Formula; Method; Photon energy at which transitions between bands give an ε2 of 1 for the best-conducting or the mean polarisation [eV]
1T-TaS2; r2SCAN+rVV10, for the best-conducting or the mean polarisation; 0.68